Simulation summary

Crystal; Space group; Functional; Result; lab value
Pt2Cu; No. 164; r2SCAN; formation energy -0.12 eV/atom; -
Ba3(AsO4)2; No. 166; r2SCAN; formation energy -2.52 eV/atom; formation enthalpy = -3421.7 kJ/mol, or -2.728 eV/atom (298.15 K)
(0001)-oriented kagome Fe3Sn2 surface; -; r2SCAN; surface energy 0.94 J/m2; -
Sr2OS; No. 129; r2SCAN+rVV10; magnetic moment 0.00 μB/atom; -